DFT results

[HSE06 hybrid DFT] InGaZnO4 (P2/m), Tc on Ga's site, Ga and Zn ordered in rows, charge +2, spin 1, about Cs symmetry, nucleus: O with 1 Tc at 1.83 Å, 1 Ga at 2.01 Å and 1 Zn at 2.11 Å, 1.83 Å from the atom with the most spin, mean of 2 alike: N_p↑ − N_p↓ in the atom's PAW sphere = 0.064 electrons
[HSE06 hybrid DFT] beta-silicon nitride (P6_3/m), aluminum–oxygen defect pair (Al_Si–O_i), charge 0, spin 1/2, about C1 symmetry, nucleus: N with 2 Si at 1.73 to 1.74 Å and 1 Al at 1.84 Å, 2.33 Å from the atom with the most spin: N_p↑ − N_p↓ in the atom's PAW sphere = 0.269 electrons
[HSE06 hybrid DFT] monoclinic hafnium oxide (P2_1/c), molybdenum at the hafnium position (MoHf), charge -2, spin 1, about C1 symmetry, nucleus: O with 3 Hf at 2.08 to 2.23 Å and 1 Mo at 2.29 Å, 2.29 Å from the atom with the most spin (remark: this charge is never the stable one): N_p↑ − N_p↓ in the atom's PAW sphere = 0.012 electrons
[HSE06 hybrid DFT] rutile (titanium dioxide), aluminum–vacancy defect pair (AlTi–VO), charge 0, spin 1/2, about C1 symmetry, nucleus: O with 2 Ti at 1.81 to 2.08 Å and 1 Al at 1.86 Å, 2.08 Å from the atom with the most spin: N_p↑ − N_p↓ in the atom's PAW sphere = -0.004 electrons
[HSE06 hybrid DFT] α-quartz SiO2 (P3221), interstitial C, charge +1, spin 1/2, about C1 symmetry, nucleus: O with 2 Si at 1.58 to 1.63 Å, 3.67 Å from the atom with the most spin (remark: a lower, rearranged state exists): N_p↑ − N_p↓ in the atom's PAW sphere = 0.014 electrons
[HSE06 hybrid DFT] Si2N2O (Cmc21), O on N's site next to a vacancy of Si, charge 0, spin 1/2, about C1 symmetry, nucleus: N with 1 N at 1.39 Å and 2 Si at 1.79 to 1.89 Å, 1.39 Å from the atom with the most spin: N_p↑ − N_p↓ in the atom's PAW sphere = 0.217 electrons
[HSE06 hybrid DFT] wurtzite ZnO (P63mc), vacancy of O next to a vacancy of O, charge +1, spin 1/2, about C1 symmetry, nucleus: O with 4 Zn at 1.94 to 1.99 Å, 1.94 Å from the atom with the most spin, mean of 2 alike (remark: this charge is never the stable one): N_p↑ − N_p↓ in the atom's PAW sphere = 0.019 electrons
[HSE06 hybrid DFT] baddeleyite (zirconia), carbon at the oxygen position (CO), charge +3, spin 1/2, on the O site with 3 Zr at a mean 2.09 Å, about C1 symmetry, nucleus: O with 1 C at 1.39 Å and 3 Zr at 2.21 to 2.65 Å, 1.39 Å from the atom with the most spin: N_p↑ − N_p↓ in the atom's PAW sphere = 0.058 electrons
[HSE06 hybrid DFT] β-gallium oxide (C2/m), carbon at the oxygen position (CO), charge +1, spin 1/2, on the O site with 3 Ga at a mean 1.87 Å, about Cs symmetry, nucleus: O with 4 Ga at 1.91 to 2.07 Å, 2.73 Å from the atom with the most spin, mean of 2 alike (remark: this charge is never the stable one): N_p↑ − N_p↓ in the atom's PAW sphere = 0.023 electrons
[HSE06 hybrid DFT] tetragonal strontium titanate, copper at the titanium position (CuTi), charge -1, spin 1, about C1 symmetry, nucleus: O with 2 Ti at 1.97 Å and 2 Sr at 2.67 to 2.73 Å, 5.84 Å from the atom with the most spin (remark: some of the distortion may be the host's own): N_p↑ − N_p↓ in the atom's PAW sphere = 0.007 electrons
[HSE06 hybrid DFT] rutile germanium dioxide (P4_2/mnm), germanium–oxygen divacancy (VGe–VO), charge -1, spin 1/2, about Cs symmetry, nucleus: O with 3 Ge at 1.87 to 1.92 Å, 2.65 Å from the atom with the most spin, mean of 2 alike: N_p↑ − N_p↓ in the atom's PAW sphere = 0.016 electrons
[HSE06 hybrid DFT] θ-alumina (C2/m), nitrogen at the oxygen position (NO), charge +2, spin 1/2, on the O site with 3 Al at a mean 1.83 Å, about C1 symmetry, nucleus: O with 1 N at 1.38 Å and 2 Al at 1.85 to 2.24 Å, 1.38 Å from the atom with the most spin: N_p↑ − N_p↓ in the atom's PAW sphere = 0.155 electrons
[HSE06 hybrid DFT] HfZrO4 (Pc), La on Zr's site, polar orthorhombic phase, Hf and Zr in alternate (001) planes, charge +1, spin 1, about C1 symmetry, nucleus: O with 1 O at 2.08 Å, 1 Hf at 2.09 Å, 1 Zr at 2.13 Å and 1 La at 2.31 Å, 5.24 Å from the atom with the most spin (remark: a lower, rearranged state exists; the defect's images may have set the spin's place): N_p↑ − N_p↓ in the atom's PAW sphere = 0.464 electrons
[HSE06 hybrid DFT] hexagonal lanthanum oxide, aluminum at the lanthanum position (AlLa), charge +1, spin 1/2, about Cs symmetry, nucleus: O with 1 Al at 1.80 Å and 3 La at 2.53 to 2.72 Å, 3.01 Å from the atom with the most spin, mean of 2 alike: N_p↑ − N_p↓ in the atom's PAW sphere = 0.030 electrons
[HSE06 hybrid DFT] gallium nitride, gallium–nitrogen divacancy (VGa–VN), charge +2, spin 1, about Cs symmetry, nucleus: N with 3 Ga at 1.87 to 1.89 Å, 3.39 Å from the atom with the most spin: N_p↑ − N_p↓ in the atom's PAW sphere = 0.103 electrons
[HSE06 hybrid DFT] bixbyite indium oxide, interstitial nitrogen (N_i), charge 0, spin 1/2, about C1 symmetry, nucleus: N with 1 O at 1.34 Å and 3 In at 2.13 to 2.40 Å, part of the defect and with the most spin: N_p↑ − N_p↓ in the atom's PAW sphere = 0.355 electrons
[HSE06 hybrid DFT] aluminum nitride, carbon at the aluminum position (CAl), charge 0, spin 1/2, about Cs symmetry, nucleus: N with 1 C at 1.48 Å and 3 Al at 1.94 to 2.03 Å, 1.48 Å from the atom with the most spin: N_p↑ − N_p↓ in the atom's PAW sphere = -0.001 electrons
[HSE06 hybrid DFT] 4H-SiC (P63mc), Al on Si's site next to interstitial O, 4H polytype, charge 0, spin 1/2, on the quasi-cubic site of Si, about Cs symmetry, nucleus: O with 1 C at 1.37 Å, 1 Si at 1.67 Å and 1 Al at 1.86 Å, part of the defect, 1.37 Å from the atom with the most spin: N_p↑ − N_p↓ in the atom's PAW sphere = 0.054 electrons